[PBE] gallium antimonide (GaSb): volume = 30.0 Å³ per atom
[PBEsol] MoReS2Te2 [Imm2], +2% biaxial strain in the (001) plane: volume = 21.6 Å³ per atom